Simulation summary

DFT (r2SCAN) predicts that InScYN₃ (I4mm, #107) (+2% (100) biaxial strain) (remark: doubtful) has a shortest center-to-vertex distance in the N coordination polyhedron of 2.236 Å and a longest center-to-vertex distance in the N coordination polyhedron of 2.652 Å.

rigid-ion Morse (force field) gives Zn₆MgO₇ (C2/m, #12) a modulus of rigidity (Hill average) of 111.8 GPa, an isotropic Young's modulus in the Voigt–Reuss–Hill (VRH) scheme of 279.6 GPa, a Poisson's ratio from the Hill-averaged bulk and shear moduli of 0.251, a longitudinal wave velocity of the polycrystalline aggregate of 6.993 km/s, a shear sound speed (polycrystalline) of 4.032 km/s and a θ_D^el of 638.0 K.

DFT (r2SCAN) predicts that SnAs₂Te₄ (I-4m2, #119) has a mass density of 6.150 g/cm^3, a mean distance to the closest neighbouring atom of 2.904 Å, an a-axis length of 5.950 Å, a c lattice constant of 11.88 Å and an average As-site bond length (6 nearest neighbors) of 2.948 Å.

PBE+D3 predicts that GaCuCl₄ (Cmmm, #65) (under an applied pressure of 6 GPa) has a computed smallest direct gap of 0.251 eV.

SevenNet-l3i5 (machine-learned potential) gives PdCo₂Ge (Fm-3m, #225) a volume per atom of 12.8 Å³/atom.

DFT (PBE) gives Al₃Hf₃C₅ (P6₃/mmc, #194) (under an applied pressure of 2 GPa) a volume per atom of 11.9 Å³/atom.

DFT (PBE) predicts that PdCo (P-6m2, #187) (lattice parameters set to CoAg values) has a net spin moment of 1.10 μB per atom. In experiments on unstrained PdCo (phase not stated), the saturation moment per atom is 1.16 μB.

MACE-MPA-0 (machine-learned potential) predicts that Al4Sb3As (P-43m) has a K_0 of 56 GPa.